{"compound": "InHgBr4", "space_group": "P-1", "system": "at the lattice parameters of HgGaBr4", "method": "DFT (LDA)", "hole effective mass (harmonic mean over directions) [m_0]": 1.157}
{"compound": "MnCo", "space_group": "P3m1", "system": "+1.2% equibiaxial strain in (10-10)", "method": "r2SCAN-L", "net spin moment [Bohr magnetons per atom]": 0.83}